DFT results

We ran PBEsol ΔSCF on HSE06 geometries on an O atom (bonded to 2 Si at 1.61 to 1.70 Å with an angle of 160°; 1.7 Å from the defect's centre; at the Si/SiO2 interface at the channel's lower face) at a Si dangling bond (backed by two Si and one O) (charge -1; 0.1 Å into the Si from the Si/SiO2 interface at the channel's lower face) in a stack of Hf0.5Zr0.5O2 on Si(001) with an interfacial SiO2 layer (remark: atoms' shifts narrowly missed their lab check; one small model of the interface) and found that its O 1s CLS vs. the same atom with the defect absent is -0.91 eV, its initial-state term of ΔEB(O 1s) relative to the same atom in the defect-free model is -0.68 eV and its core-hole screening contribution to the O 1s shift with respect to the same atom in the absence of the defect is -0.23 eV.